Within r2SCAN+rVV10, BaTe2 [No. 12] is found to have an in-plane electron mass of 0.41 m_e, a m*_DOS (electrons) of 0.56 m_e, an effective density of states in the conduction band at room temperature of 1.1e+19 cm⁻³, an energy separation to the next conduction band of 0.70 eV, an effective mass (holes) of 0.33 m_e and a hole effective mass parallel to the layers of 0.29 m_e.

Sr3CoTaO7 [No. 41] was studied in r2SCAN+U shifted to the HSE06 gap, where its n_a(589 nm) equals 2.16, its n (E ∥ b, λ = 589 nm) equals 2.16 and its refractive index along the c axis at 589 nm equals 2.07.

BaZnCrF7 [No. 14] was studied in r2SCAN+U, where its fluorine 2p occupation number per atom equals 5.7 and its centroid of the occupied F 2p PDOS (E_VBM = 0) equals -3.49 eV.

C14H16N14Zn [C2/m] was studied in r2SCAN+rVV10 shifted to the HSE06 gap, where its refractive index in the long-wavelength limit equals 1.71, its ε_∞ equals 2.91, its refractive index at 589 nm equals 1.74, its birefringence in the long-wavelength limit equals 0.146, its Δn at 589 nm equals 0.163 and its Abbe value equals 32.